When RuMo4Ni [P3m1, #156] (pressurized to 2.5 GPa) is calculated with vdW-DF-cx, the density of states within about 0.2 eV of the Fermi level is 0.968 states/eV per atom.
When HfWSe4 [P-3m1] is calculated with vdW-DF3-opt2, the energy of formation is -0.79 eV/atom.
When Li2CuBiS4 [I-42m, #121] is calculated with HSE06, the mean electron mass is 0.35 m_e.
When TaAlN [P4/nmm, #129] is calculated with r2SCAN, the volume is 13.1 Å³/atom.
We ran LAK on As2S2Se [R3m, #160] and found that its mean electron mass is 0.19 m_e.
When ordered In0.75Al0.25Sb0.75P0.25 [P3m1, #156] is calculated with HSEsol, the calculated band gap is 0.00 eV.
When AgPbBi2Te4 [P2/m, #10] (pressurized to 2 GPa) is calculated with PET-MAD-S 1.6 (machine-learned potential), the volume is 30.9 Å³/atom.
When Ca2HfS2Se2 [I4/mmm, #139] is calculated with r2SCAN, the calculated band gap is 0.46 eV.
When Li7TaO6 [R3, #146] (+0.5% (10-10) biaxial strain) is calculated with PBEsol, the volume is 9.2 Å³/atom.
We ran r2SCAN on Zr3O [P6_322, #182] and found that its energy of formation is -1.52 eV/atom.
We ran PBEsol on Hf3CoBi [P2_1/m, #11] and found that its lowest optical phonon at the zone centre (negative if imaginary) is 49.26 cm⁻¹.
When alpha-CO [P213] (-2.4% uniaxial strain along [001]) is calculated with r2SCAN+D3(BJ) (remark: doubtful: the cells may differ in a second way, such as a distortion that only some of them made, so their differences needn't come from the stated change), the calculated smallest direct gap is 6.299 eV.
When Pt2Co5Cu [Cmmm, #65] is calculated with PBEsol, the volume is 11.8 Å³/atom.
When Na5InF8 [C2/m, #12] is calculated with PBEsol (remark: doubtful: it relaxed to a cell whose proportions differ from the given one's by over 8%), the calculated band gap is 4.56 eV.
When HgMnSeTe [P3m1] (on the lattice of HgZnSeTe) is calculated with HSE06, the largest spin moment on one atom is 4.537 μB.
We ran PBE+U on GdNi3In6 [Pmmn, #59] and found that its energy of formation is -0.26 eV/atom.
When ordered Ga0.5Al0.5BAs2 [Ima2, #46] is calculated with HSE06, the energy of formation is -0.10 eV/atom.
We ran PBEsol on KRuO3 [P2_1/c, #14] (remark: doubtful: the cell isn't fully relaxed) and found that its largest spin moment on one atom is 0.110 μB.
Experimentally, MnAl3 (phase not stated) has a band gap of 0 eV (metallic, no gap). We ran PBEsol+DMFT on MnAl3 [P4_2/mnm, #136] and found that its calculated band gap is 0.00 eV.
When unstrained PtCu3 (ordered L1_2, Pm-3m) is measured, the band gap is 0 eV (metallic, no gap). We ran TM on PtCu3 [Pm-3m, #221] (-1% (110) biaxial strain) and found that its calculated band gap is 0.00 eV.
When MgCdSSe [R3m] (-0.75% uniaxial strain along [0001]) is calculated with PBEsol, the energy relative to the unstrained cell is 0.277 meV/atom and the uniaxial stress, positive in tension is -0.465 GPa.
We ran r2SCAN on ZnSnBi2 [Pmmn] and found that its energy of formation is 0.19 eV/atom.
We ran HSE06 on Fe6AlSi [P4/mmm] (remark: doubtful: it relaxed to a cell whose proportions differ from the given one's by over 8%) and found that its lowest optical phonon at the zone centre (negative if imaginary) is 148.9 cm⁻¹.
We ran PBEsol on Co2NiCu2 [C2/m] (-2% uniaxial strain along [010]) and found that its lattice constant a is 8.252 Å, its lattice constant b is 2.417 Å, its lattice constant c is 6.101 Å, its density is 9.441 g/cm³, its mean distance to the nearest neighbour is 2.395 Å and its shortest distance from Co to its first shell of neighbours is 2.361 Å.